PBEsol gives Al$_4$ZnIr$_5$ (P4/mmm) a mean density of states in a window of roughly ±0.4 eV centred on E$_F$ of 0.162 states/eV per atom. PBEsol gives the (010) surface plane of PtRhW (Imm2) (film thickness 9.7 Å) a surface energy per unit area of 3.50 J/m2. HSE06 gives WHfTe4 (Cm) a mean density of states in a window of roughly ±0.4 eV centred on E$_F$ of 0.495 states/eV per atom. PBEsol gives the neutral Sb$_\text{i}$ defect in Bi$_2$Y$_6$Sb$_3$Te (C2/m) (36-site supercell) a mean density of states in a window of roughly ±0.4 eV centred on E$_F$ of 0.269 states/eV per atom.